Calculated properties

When Ir5Co [Amm2] (spins parallel) is calculated with DFT-PBEsol, the density of states within about 0.4 eV of the Fermi level is 1.286 states/eV per atom, the spin polarisation near the Fermi level is 1.82 % and the largest spin moment on one atom is 1.149 μB.